Simulation summary

GGA-PBE gives F7Lu2Rb in Fd-3m a mass density of 5.73 g/cm3, an E_hull (compound itself excluded from the hull) of 39 meV atom⁻¹ and a cohesive energy of 5.49 eV per atom.